Computed values

## Ni₇Ca₃Si₂ (R3̄m, rhombohedral)
MACE-MPA-0 (machine-learned potential) results
elastic stiffness constant C44: 41.09 GPa
isotropic Poisson ratio (VRH): 0.293
polycrystalline longitudinal sound velocity: 5.162 km s⁻¹
vt (polycrystal): 2.791 km s⁻¹
elastic Debye temperature θD: 376.2 K

## Ni₅FeMn₄ (P4/mmm, tetragonal)
PET-OMat-S (machine-learned potential) results
elastic stiffness constant C44: 102.9 GPa
isotropic Poisson ratio (VRH): 0.355
polycrystalline longitudinal sound velocity: 5.234 km s⁻¹
vt (polycrystal): 2.480 km s⁻¹
elastic Debye temperature θD: 362.0 K